Simulation summary

Ca1 Ge1 S4 Sr1 (Fdd2, No. 43)
functional: HSE06
mean atomic volume: 26 Å^3/atom

Au2 In1 Sb1 (Cm, No. 8)
functional: BLYP
remark: doubtful
N(E) within ~0.4 eV of EF: 0.352 states/eV per atom

FeAl5 (Pmma), (001) surface, 6.9 Å film
functional: HSE06
remark: doubtful: it includes the strain energy of another functional's geometry
surface energy γ: 1.3 J/m²

3R-MoS2 (R3m), Y substituting for Mo, 1 in 12
functional: rVV10
theoretical widest gap in the density of states around EF: 0.370 eV
theoretical electronic gap between occupied and empty levels: 0.000 eV

Ge1 Si1 (P-6m2, No. 187), Sn_{Ge} (site 1 of 3), 1 of 24 replaced
functional: LAK
remark: doubtful: it includes the strain energy of another functional's geometry
ΔE_sub: 0.6 eV

Cu1 O6 Ta2 (Immm, No. 71)
functional: PBEsol
remark: doubtful: the moment doesn't fit the electron count, so bands are partly filled on this k-mesh
highest spin magnetic moment among all atomic sites: 0.584 μB

Ir6NiGa5 (Immm), (001) surface, 6.4 Å film
functional: PBEsol
surface energy γ: 1.6 J/m²

Al2PAs (P-6m2), Ge substituting for As, 1 in 9
functional: r²SCAN
lattice parameter a: 3.653 angstrom
unit cell dimension c: 5.902 angstrom
average distance from the dopant site to its 6 nearest neighbors: 2.626 angstrom
ΔV_atom/V_atom: 0.286 %

Rb1 S5 Tl1 (Cm, No. 8), Te_{S} (site 3 of 3), 1 of 20 replaced
functional: PBEsol
ΔE_sub: 0.3 eV

Au1 Pd2 (I4/mmm, No. 139), B_{i}^{0}, Pd-rich case, periodic cell with 27 atoms
functional: MS-PBEl
remark: doubtful: it includes the strain energy of another functional's geometry
energy of formation: -1.1 eV

Ag1 Pt3 Sc4 (R-3m, No. 166), W_{Sc} (8-fold site), 1 of 16 replaced
functional: SCAN+rVV10
remark: doubtful: it includes the strain energy of another functional's geometry
ΔE_sub: 3.6 eV

Au1 Ba2 P1 (11-20) (R-3m, No. 166), 13.9 Å thick layer
functional: r2SCAN+D3(BJ)
remark: doubtful: it includes the strain energy of another functional's geometry
surface energy γ: 0.7 J/m²

TaIrCo (P63/mmc), (10-10) surface, 11.0 Å film
functional: HSE06
workfunction: 3.7 eV

Cd2 S1 Se2 Zn1 (Cmc21, No. 36)
functional: r2SCAN+D4
mean atomic volume: 25 Å^3/atom

Cd3Zn5S4Se4 (P3m1)
functional: HSE06
theoretical widest gap in the density of states around EF: 1.767 eV
theoretical electronic gap between occupied and empty levels: 1.767 eV

Li3VS3Se (R3m)
functional: HSEsol
onset energy of strong light absorption (abs. coeff. 10/μm): 3.162 eV
R at 589 nm: 14.02 %
n(589 nm): 2.197
optical constant k at λ = 589 nm: 0.000
n(193 nm): 1.544
optical constant k at λ = 193 nm: 1.871

Mo1 Si3 V2 Zr3 (Amm2, No. 38)
functional: rSCAN
remark: doubtful: it includes the strain energy of another functional's geometry
ΔEf: -0.7 eV/atom

Au1 Zn5 (010) (P21/m, No. 11), 4.0 Å thick layer
functional: PBEsol
surface energy γ: 1.1 J/m²

A15 V3Au, As_{Au}, 1 of 8 replaced
functional: r2SCAN+SOC
N(E) within ~0.4 eV of EF: 1.196 states/eV per atom

LaPt4Zn (Cmmm)
functional: HSE06
N(E) within ~0.4 eV of EF: 0.329 states/eV per atom

In1 Pt1 Sr1, slab cut parallel to the (001) plane, film thickness ~14 Å, plane indexed on the ordered lattice, Cu replacing the outermost Pt atoms
functional: HISS
N(E) within ~0.2 eV of EF: 0.447 states/eV per atom

Cu5 Pd4 (Immm, No. 71)
functional: r²SCAN
N(E) within ~0.2 eV of EF: 0.447 states/eV per atom

MoCo3Si4 (R3)
functional: WC
remark: doubtful: it includes the strain energy of another functional's geometry
ΔEf: -0.5 eV/atom

Au4Ag5 (I4/mmm), (110) surface, 18.3 Å film
functional: WC
N(E) within ~0.2 eV of EF: 0.256 states/eV per atom